First-principles data

monoclinic Al2CuGe2As5 (No. 5); r²SCAN+rVV10; density 4.79 g/cc; energy relative to competing phases 23 meV per atom; cohesion energy 3.76 eV atom⁻¹
hexagonal yttrium oxide carbodiimide (No. 194); r²SCAN; highest hole effective mass in any crystal direction 3.15 mₑ; energy separation between the highest and second-highest valence bands at the VBM k-point 0.03 eV; minimum energy separation to the next conduction band for states near the CBM 0.00 eV; smallest energy separation to the next band among states near the valence band maximum 0.00 eV